Calculated properties

## oxygen vacancy in low-density amorphous InGaZnO4 (5.24 g/cm³), mean over samples
DD-PBE0 + transition-state theory with r2SCAN prefactors results
remark: a learned potential made the glass; not checked against measurements
activation energy for defect diffusion (charge +2, 100–400 °C): 1.73 eV